compound & case & theory & remark & total ionisation cross section σ_ion for 200 eV electrons [Å²] & total ionisation cross section σ_ion for 500 eV electrons [Å²] & total ionisation cross section σ_ion for 1000 eV electrons [Å²] \\
\hline
gaseous CN & name: cyano radical & binary-encounter-Bethe (BEB) theory on G0W0 levels//ωB97X-D3(BJ) & not checked against measurements & 2.62 & 1.59 & 0.981 \\